{"compound": "boron diffusion along the (001) Σ5 twist boundary in fcc Rh", "method": "RPBE", "remark": "the same calculation in r2SCAN missed its lab check", "substitutional B energy relative to the most stable B site there [eV]": 1.13}